DFT results

Li5NBr2 (Immm, orthorhombic), (010) face, 6.0 Å slab / HSE06 hybrid DFT / CBM depth below vacuum: 1.9 eV
CaTlBr3 (P2_1/m, monoclinic), two-dimensional crystal, 1-layer slab / r2SCAN meta-GGA / CBM depth below vacuum: 2.4 eV
CdHg2SeTe2 (Cmc2_1, orthorhombic), (010) face, 7.8 Å slab / r2SCAN meta-GGA / CBM depth below vacuum: 4.2 eV
SrO3 (Aea2, orthorhombic), (100) face, 14.7 Å slab / r2SCAN+D3(BJ) / CBM depth below vacuum: 1.5 eV
ordered Cd0.6Zn0.4S0.6Te0.4 (Cm, monoclinic), (010) face, 4.2 Å slab / r2SCAN meta-GGA / CBM depth below vacuum: 3.3 eV
InAlBP3 (P3m1, trigonal), (11-20) face, 3.7 Å slab / rMS-RPBEl / CBM depth below vacuum: 3.8 eV
ordered HgSe0.5Te0.5 (Pmn2_1, orthorhombic), (100) face, 4.5 Å slab / mBEEF / CBM depth below vacuum: 4.1 eV
ordered AuBr0.5I0.5 (P4_2cm, tetragonal), two-dimensional crystal, 4 monolayers / r2SCAN+D3(BJ) (remark: doubtful) / CBM depth below vacuum: 3.0 eV
Ba2InO3Br (P4/nmm, tetragonal), (100) face, 8.5 Å slab / DFT (PBEsol) / CBM depth below vacuum: 3.4 eV
Pb3SnSe4, thin film exposing the (110) face, ~12 Å slab cut parallel to {100} of the cubic parent structure, with Ge occupying the outermost Sn sites / HSE06 hybrid DFT / CBM depth below vacuum: 3.3 eV
W2Mo3S4Se6 (Cm), sheet, 2 layers / rev-vdW-DF2 (remark: doubtful) / CBM depth below vacuum: 4.1 eV
ScSeS (P-1, triclinic), (100) face, 14.9 Å slab / AM05 / CBM depth below vacuum: 3.5 eV